According to r²SCAN+rVV10, an isolated slab with 6 metal-atom layers built from bulk ferroelectric Pca21 ZrO2 in the (001) orientation (polar axis c, 1×2 cell, 2 OH⁻ on the positive face and 2 H⁺ on the negative face, co-doped with 1 Nb for Zr and 1 N for O per 53 Å² cell, dopants in the outermost cation layer at the negative face) (remark: not checked against measurements) has an energy of solution of Nb from monoclinic NbON, releasing monoclinic ZrO2 of -0.714 eV per Nb.